compound & space group & case & method & remark & formation enthalpy [eV per atom] \\
\hline
ordered Ba$_{0.25}$Ca$_{0.75}$O & Cmmm, no. 65 & - & PBEsol & - & -2.86 \\
ordered InTe$_{0.25}$Se$_{0.5}$S$_{0.25}$ & P3m1, no. 156 & - & rev-vdW-DF2 & - & -0.44 \\
AgCd$_2$GaSe$_4$ & Pm, no. 6 & - & MS-PBEl & - & -0.43 \\
CaIrIn$_2$ & Cmcm, no. 63 & - & optPBE-vdW & - & -0.47 \\
ordered Mg$_{0.5}$Cd$_{0.5}$Te$_{0.5}$Se$_{0.5}$ & P4/mmm, no. 123 & - & PBEsol & - & -0.64 \\
Nb$_2$Rh$_2$TlSb & I$\bar{4}$2d, no. 122 & - & PET-OMAD-S (machine-learned potential) & - & -0.30 \\
CaMgGa$_4$ & P6/mmm, no. 191 & - & SCAN+rVV10 & - & -0.39 \\
Pb4Ge3Sn & Cmm2 & - & LAK & doubtful: it includes the strain energy of another functional's geometry & 0.19 \\
TiNiPt$_2$AlGa & Pmm2, no. 25 & ordering with Pmm2 symmetry, 0% of pairs unlike & HSE06 & doubtful: it includes the strain energy of another functional's geometry & -0.76 \\
Pt$_3$Se$_4$ & R$\bar{3}$m, no. 166 & - & r²SCAN+rVV10 & - & -0.39 \\
Ba$_7$Sc$_3$N$_2$ & I4/mmm, no. 139 & - & PET-MAD-S 1.6 (machine-learned potential) & - & 0.14 \\
CsKCuBrCl$_6$ & P4$_2$/mmc, no. 131 & - & r²SCAN & - & -1.18 \\
Cs3InF6 & I4/mmm & - & SevenNet-l3i5+D3(BJ) (machine-learned potential) & - & -2.77 \\
A15 Cr3Ru & Pm-3n & - & RPA@r²SCAN & - & 0.09 \\
ZrSn$_3$S$_7$Se & R3m, no. 160 & - & MACE-MPA-0 (machine-learned potential) & - & -0.64 \\
CrPt$_2$ & Cmcm, no. 63 & - & SOGGA & doubtful: it includes the strain energy of another functional's geometry & -0.12 \\
SrLaPd$_2$As$_2$ & Imm2, no. 44 & - & MACE-MPA-0 (machine-learned potential) & - & -1.13 \\
ordered AlP$_{0.625}$As$_{0.375}$ & Amm2, no. 38 & - & r²SCAN & - & -0.70 \\
CrPt$_3$Se$_8$ & C2/m, no. 12 & - & vdW-DF-cx & doubtful: it includes the strain energy of another functional's geometry & -0.36 \\
Mn4Ni & I4/m & - & SevenNet-l3i5 (machine-learned potential) & - & -0.05 \\
La$_2$Mo$_2$Al$_2$C & C2/m, no. 12 & - & r²SCAN & - & -0.28 \\
ordered CdS$_{0.25}$Se$_{0.5}$Te$_{0.25}$ & R3m, no. 160 & - & LDA & - & -0.42 \\
MgInGaSiO6 & R3 & - & r²SCAN & - & -2.46 \\
Ta$_8$W & I4/mmm, no. 139 & - & PET-MAD-S 1.6 (machine-learned potential) & - & -0.02 \\